aqueous cleavage of the B-O bond of B(OH)2-OPO(OH)2 (a cluster model of borophosphosilicate glass) by acid hydrolysis with H3O⁺, associative pathway, 3 additional explicit waters, etchant concentration 1 mol/L / r2SCAN-D4/SMD//B3LYP-D4 (remark: this method missed its lab check; probably too high, as the hydronium must stay beside the bond) / Gibbs energy of activation at 25 °C taken as the largest increase from the reactants or any preceding minimum 37.2 kJ/mol / log10(k_Eyring/s⁻¹) per bond at 25 °C with 1 mol/L etchant 6.3
HF2⁻-induced splitting of the Si–N bond of the water-solvated silicon nitride cluster Si(OH)3-N(SiH3)2, associative pathway, 3 additional explicit waters, etchant concentration 1 mol/L / r2SCAN-D4/SMD//B3LYP-D4 (remark: this method missed its lab check; ωB97M-V's Si-N barriers are far below those from measured etch rates) / Gibbs energy of activation at 25 °C taken as the largest increase from the reactants or any preceding minimum 49.6 kJ/mol / log10(k_Eyring/s⁻¹) per bond at 25 °C with 1 mol/L etchant 4.1
the aqueous cleavage of the Si-O bond of Si(OH)2F-OSi(OH)3 (a cluster model of SiO2) by OH⁻, no further explicit waters, etchant at 1 mol/L, associative path / PBE0-D3(BJ)/SMD//B3LYP-D4 (remark: this method missed its lab check; with so few waters the separated reactants lie too high, so the etchant seems too reactive) / Gibbs energy of activation at 25 °C taken as the largest increase from the reactants or any preceding minimum 36.9 kJ/mol / log10(k_Eyring/s⁻¹) per bond at 25 °C with 1 mol/L etchant 6.3
the aqueous cleavage of the Si-F bond of Si(SiH3)3-F (a cluster model of silicon after a halogen's etch) by water (helped by F⁻), 3 further explicit waters, etchant at 1 mol/L, associative path / LC-ωPBE-D3(BJ)/SMD//B3LYP-D4 (remark: this method missed its lab check) / overall free-energy barrier ΔG‡ (25 °C, largest climb from the reactants or any earlier minimum, even an off-pathway one) 55.9 kJ/mol / log10(k_Eyring/s⁻¹) per bond at 25 °C with 1 mol/L etchant 3.0
aqueous cleavage of the Si-Si bond of SiH2(OH)-SiH2BH3⁻ (a cluster model of boron-doped silicon) by OH⁻, 3 added explicit waters, c(etchant) = 1 mol/L, associative path instead of the lowest path located / PBE0-D3(BJ)/SMD//B3LYP-D4 (remark: this method missed its lab check; continuum solvation is poor at so high a charge) / Gibbs energy of activation at 25 °C taken as the largest increase from the reactants or any preceding minimum 95.1 kJ/mol
the aqueous cleavage of the Si-N bond of SiF3-NHSiH3 (a cluster model of silicon nitride) by F⁻, no further explicit waters, etchant at 1 mol/L, associative path / DLPNO-CCSD(T)/CBS//B3LYP-D4 plus ωB97M-V/SMD solvation (remark: this method missed its lab check; rough, as its top isn't a saddle; with so few waters the separated reactants lie too high, so the etchant seems too reactive; ωB97M-V's Si-N barriers are far below those from measured etch rates) / Gibbs energy of activation at 25 °C taken as the largest increase from the reactants or any preceding minimum 210.7 kJ/mol / log10(k_Eyring/s⁻¹) per bond at 25 °C with 1 mol/L etchant -24.1
oxidation of the Ga–P bond in the GaP cluster model Ga(OH)2(H2O)-PH2 by Br2 in aqueous solution, 3 additional explicit water molecules, 1 M etchant, stepwise oxidation / LC-ωPBE-D3(BJ)/SMD//B3LYP-D4 (remark: this method missed its lab check; rough, as its top isn't a saddle; the metal has fewer neighbors than in many solids, so may react far more easily than its film; the metal may hold too few waters; ωB97M-V's barriers on metals are below measured ones) / Gibbs energy of activation at 25 °C taken as the largest increase from the reactants or any preceding minimum 14.2 kJ/mol / log10(k_Eyring/s⁻¹) per bond at 25 °C with 1 mol/L etchant 10.3
Si-N bond breaking in silicon nitride (modeled by the cluster Si(OH)3-NHSiH3) by H2O with assistance from F⁻ in aqueous solution, 3 added explicit waters, c(etchant) = 1 mol/L, associative path instead of the lowest path located / PBE0-D3(BJ)/SMD//B3LYP-D4 (remark: this method missed its lab check; ωB97M-V's Si-N barriers are far below those from measured etch rates) / Gibbs energy of activation at 25 °C taken as the largest increase from the reactants or any preceding minimum 90.0 kJ/mol